| crystal | case | theory | remark | shortest Ru–Ir interatomic distance involving the solute [angstrom] | q_Bader of the Ru solute [e] | local magnetic moment of the Ru solute from Hirshfeld analysis [μB] | Ru solute Voronoi volume [Å³] |
|---|---|---|---|---|---|---|---|
| Ru impurity at the coincidence interface of (111)-oriented Ir and (0001)-oriented Ti | minimum-energy site, one solute / 1.02 nm², 16:13 surface supercell match, θ = 13.9°, Ti strains 2.7% and 2.7% | DFT (r2SCAN) | an idealized interface, with no sites tried inside the Ti; the interface's composition is only metastable; a lower structure may exist | 2.67 | 0.36 | 0.00 | 14.0 |